Computed values

Sr6S5Se in C2/m, (010) surface, 19.1 Å film; hybrid DFT (HSE06); theoretical energy band gap: 3.03 eV